Calculated properties

At the HSE06+D3(BJ) level, Cl6PtSe2 (space group P-1, triclinic) (remark: doubtful) shows a hole effective mass mh* harmonically averaged over directions of 1.337 m_0.
According to GLLB-SC, Ba2CaSe3 (space group P-3m1) has a hole effective mass mh* harmonically averaged over directions of 0.601 m_0.
At the TASK level, AsNSi (space group P213, cubic) shows a hole effective mass mh* harmonically averaged over directions of 0.355 m_0.
At the AM05 level, AlN4PZn2 (space group I-4, tetragonal) shows a hole effective mass mh* harmonically averaged over directions of 1.118 m_0.
At the SCAN+rVV10 level, MgSiO3 (magnesium metasilicate) (space group C2/m, monoclinic) shows a hole effective mass mh* harmonically averaged over directions of 2.566 m_0.
According to DFT-r2SCAN, MnNa2Se4Sn (space group I-4, tetragonal) (remark: doubtful) has a hole effective mass mh* harmonically averaged over directions of 2.446 m_0.
According to TASK, GdGaO3 (gadolinium orthogallate) (space group R3c, rhombohedral) has a hole effective mass mh* harmonically averaged over directions of 1.875 m_0 and a maximum local spin moment of 6.756 Bohr magnetons.
At the r²SCAN+SOC level, PbS4Sn2Zn (space group Cm, monoclinic) shows a hole effective mass mh* harmonically averaged over directions of 0.673 m_0.
At the DFT-PBEsol level, Li2InGaTe4 (space group I-4) shows a hole effective mass mh* harmonically averaged over directions of 0.362 m_0, a G_Hill of 11.35 GPa, a polycrystalline Young's modulus (Hill) of 29.95 GPa, a single-crystal elastic constant C11 of 36.68 GPa, a single-crystal elastic constant C12 of 19.91 GPa and a single-crystal elastic constant C13 of 24.12 GPa.
At the DFT (LDA) level, Li2SSe2Si (space group Cc, monoclinic) (remark: doubtful) shows a hole effective mass mh* harmonically averaged over directions of 1.896 m_0.
According to PBEsol+D3(BJ)+SOC, Al2CsRbS4 (space group C2, monoclinic) has a hole effective mass mh* harmonically averaged over directions of 1.811 m_0.
At the HLE17 level, BaPbSe2 (space group R-3m, rhombohedral) shows a hole effective mass mh* harmonically averaged over directions of 0.523 m_0.